{"formula": "HgP₂", "sg": "P2₁/c", "xc": "r2SCAN shifted to the HSE06 gap", "refractive index nc at 589 nm": 3.31, "refractive index for 589 nm light polarised parallel to the b-axis": 3.81, "index of refraction for 589 nm light polarized perpendicular to the bc-plane": 4.04}
{"formula": "Rb2PbP2O7", "sg": "C2/c", "xc": "r2SCAN shifted to the HSE06 gap", "refractive index at 589 nm nearly normal to the ab plane": 1.70, "principal refractive index at 589 nm (5° from a)": 1.71, "refractive index for 589 nm light polarised parallel to the b-axis": 1.72}
{"formula": "CsK2TaTe4", "sg": "I-42m", "xc": "r2SCAN+rVV10 shifted to the HSE06 gap", "refractive index perpendicular to the c axis at 589 nm": 2.84, "refractive index nc at 589 nm": 2.83}
{"formula": "PaSc₂IO₈", "sg": "Cmmm", "xc": "r2SCAN shifted to the HSE06 gap+SOC", "refractive index along the a axis at 589 nm": 2.44, "refractive index for 589 nm light polarised parallel to the b-axis": 2.22, "refractive index nc at 589 nm": 2.46}
{"formula": "Ca2SeBr2", "sg": "P-3m1", "xc": "r2SCAN+rVV10 shifted to the HSE06 gap", "refractive index perpendicular to the c axis at 589 nm": 2.00, "refractive index nc at 589 nm": 1.97}
{"formula": "CaBa₄H₁₀", "sg": "R3̄m", "xc": "r2SCAN shifted to the HSE06 gap", "refractive index perpendicular to the c axis at 589 nm": 1.90, "refractive index nc at 589 nm": 1.91}
{"formula": "BaYP₂O₈", "sg": "C2/m", "xc": "r2SCAN shifted to the HSE06 gap", "refractive index for 589 nm light polarised parallel to the b-axis": 1.69, "refractive index at 589 nm at 30° to the c axis": 1.70, "principal refractive index at 589 nm (35° from a)": 3.98}
{"formula": "SnHfSe₃", "sg": "Pnma", "xc": "r2SCAN+rVV10 shifted to the HSE06 gap", "refractive index along the a axis at 589 nm": 3.51, "refractive index for 589 nm light polarised parallel to the b-axis": 3.97, "refractive index nc at 589 nm": 3.44}
{"formula": "MnZnPr₂O₆", "sg": "C2/m", "xc": "r2SCAN+U shifted to the HSE06 gap", "principal refractive index at 589 nm (38° from a)": 2.36, "refractive index at 589 nm for light polarized at 12° to b": 2.37, "refractive index nc at 589 nm": 2.42}
{"formula": "Gd₄Li₄Rb₂S₉", "sg": "C2/m", "xc": "r2SCAN shifted to the HSE06 gap", "index of refraction for 589 nm light polarized perpendicular to the bc-plane": 2.24, "refractive index for 589 nm light polarised parallel to the b-axis": 2.32, "refractive index nc at 589 nm": 2.33}
{"formula": "FrAs₄O₆At", "sg": "P6/mmm", "xc": "r2SCAN+rVV10 shifted to the HSE06 gap", "refractive index perpendicular to the c axis at 589 nm": 2.26, "refractive index nc at 589 nm": 2.07}
{"formula": "HfPb₃Li₂S₆", "sg": "C2/m", "xc": "r2SCAN shifted to the HSE06 gap+SOC", "refractive index for 589 nm light polarised parallel to the b-axis": 3.28, "refractive index along the a axis at 589 nm": 3.29, "refractive index at 589 nm normal to the ab plane": 3.73}